Simulation summary

A surface Co atom (bonded to H and 9 Co, and to S of the adsorbate; 0.1 Å above the adsorbate-free surface's top heavy atom) beside the adsorbed product of the step EtSH → SEt* + H* (EtSH dissociates at a bond to H) on bare Co(0001) (coverage 1.19 per nm²) was studied in RPBE ΔSCF on r2SCAN+rVV10 geometries (remark: its lab check passed, but had no case like this; its calibration, in a metal, may not carry over; the product may have lower forms; about the mean of a spin-split line), where its core-level Co 2p3/2 binding energy (from the Fermi level, calibrated to one measured line) equals 778.19 eV.